r2SCAN meta-GGA gives the point defect Tiᵢ in alpha-Ge a d_min(Ti–Ge), q = +2 of 2.56 Å and a d_min(Ti–Ge), q = +1 of 2.56 Å.